Calculated properties

Compound & Symmetry & Case & Theory & Remark & Result \\
\hline
4H-SiC & P63mc & Ti on Si's site, on the 2a site with 4 C neighbours at a mean 1.88 Å, in the growth that favours it most, with chemical potentials relative to the elements of -1.97 eV for Ti and -0.59 eV for Si & r2SCAN with HSE06 band edges & not checked against measurements & formation energy with Fermi level at valence band top (charge 0) 2.29 eV; formation energy with Fermi level at valence band top (charge -1) 5.53 eV; formation energy with Fermi level at valence band top (charge -2) 9.32 eV; formation energy with Fermi level in mid gap 2.29 eV \\
zinc-blende GaP & - & Ti$_\text{Ga}$ defect, optimal growth conditions for doping, Ti at -1.6 eV and Ga at 0 eV on a chemical-potential scale where the pure elements are 0 & r2SCAN with HSE06 band edges & not checked against measurements & formation energy with Fermi level at valence band top (charge +1) 1.18 eV; formation energy with Fermi level at valence band top (charge 0) 2.01 eV; formation energy with Fermi level at valence band top (charge -1) 3.56 eV; formation energy with Fermi level at valence band top (charge -2) 6.30 eV; formation energy with Fermi level in mid gap 2.01 eV \\
zinc-blende InAs & - & Se$_\text{As}$ defect, optimal growth conditions for doping, Se at -1.31 eV and As at -0.72 eV on a chemical-potential scale where the pure elements are 0 & r2SCAN+rVV10 with HSE06 band edges + a hydrogenic model with r2SCAN's band mass & not checked against measurements & formation energy with Fermi level at valence band top (charge 0) -0.09 eV \\
tetragonal HfO$_{2}$ & P4$_{2}$/nmc & Al$_\text{Hf}$ defect, optimal growth conditions for doping, Al at -6.62 eV and Hf at -9.07 eV on a chemical-potential scale where the pure elements are 0 & r2SCAN with HSE06 band edges & not checked against measurements & formation energy with Fermi level at valence band top (charge +1) 0.68 eV; formation energy with Fermi level at valence band top (charge 0) 2.46 eV; formation energy with Fermi level at valence band top (charge -1) 3.41 eV; formation energy with Fermi level in mid gap 0.22 eV \\
alpha-As$_{2}$Se$_{3}$ & - & Ta$_\text{i}$ defect, under the most favourable growth conditions for the dopant, Δμ_Ta = -2.36 eV relative to the elemental phase & r2SCAN+rVV10 with HSE06 band edges & a lower state may be missing; the defect may not keep this charge in a larger cell; not checked against measurements & formation energy with Fermi level at valence band top (charge -3) 8.03 eV \\
rhombohedral ZnInGaO$_{4}$ & R3m & H$_\text{i}$ defect, under the most favourable growth conditions for the dopant, Δμ_H = -0.71 eV relative to the elemental phase & r2SCAN with HSE06 band edges + a hydrogenic model with r2SCAN's band mass & a lower state may be missing; not checked against measurements & formation energy with Fermi level at valence band top (charge 0) 1.38 eV \\
rutile TiO$_{2}$ & - & As$_\text{Ti}$ defect, optimal growth conditions for doping, As at -1.18 eV and Ti at -7.32 eV on a chemical-potential scale where the pure elements are 0 & r2SCAN with HSE06 band edges & not checked against measurements & formation energy with Fermi level at valence band top (charge +1) -1.99 eV; formation energy with Fermi level in mid gap -0.30 eV \\
greenockite (CdS) & - & B$_\text{Cd}$ defect, optimal growth conditions for doping, B at -0.25 eV and Cd at -0.84 eV on a chemical-potential scale where the pure elements are 0 & r2SCAN+rVV10 with HSE06 band edges & not checked against measurements & formation energy with Fermi level at valence band top (charge +1) -0.10 eV; formation energy with Fermi level at valence band top (charge -1) 5.09 eV; formation energy with Fermi level in mid gap 1.02 eV \\